Calculated properties

We ran HSE06 with independent particles on Ag2CdSiSe2S2 [No. 5] and found that its electronic permittivity by independent particles on HSE06's bands is 5.84 and its absorption coefficient at 248 nm on HSE06's bands is 56.55 per μm. When wurtzite-stannite Cu2CdSiS4 is calculated with HSE06 with independent particles, the electronic permittivity by independent particles on HSE06's bands is 5.78 and the absorption coefficient at 248 nm on HSE06's bands is 58.18 per μm. When Ba2AmTiO6 [No. 123] is calculated with HSE06 with independent particles, the electronic permittivity by independent particles on HSE06's bands is 4.62 and the absorption coefficient at 193 nm on HSE06's bands is 68.46 per μm. We ran HSE06 with independent particles on NaZn2GaTe4 [I-42m] and found that its electronic permittivity by independent particles on HSE06's bands is 6.61 and its absorption coefficient at 248 nm on HSE06's bands is 83.31 per μm. When LaCu3S3 [No. 148] is calculated with HSE06 with independent particles, the electronic permittivity by independent particles on HSE06's bands is 7.24 and the absorption coefficient at 193 nm on HSE06's bands is 91.08 per μm. When Sr8Sb4OF2 [No. 139] is calculated with HSE06 with independent particles, the electronic permittivity by independent particles on HSE06's bands is 6.71 and the absorption coefficient at 193 nm on HSE06's bands is 110.60 per μm. We ran HSE06 with independent particles on Ag2BeSnS4 [I-42m] and found that its electronic permittivity by independent particles on HSE06's bands is 5.82 and its absorption coefficient at 248 nm on HSE06's bands is 46.83 per μm. We ran HSE06 with independent particles on In2Te2Se [No. 9] and found that its electronic permittivity by independent particles on HSE06's bands is 7.61 and its absorption coefficient at 248 nm on HSE06's bands is 101.23 per μm.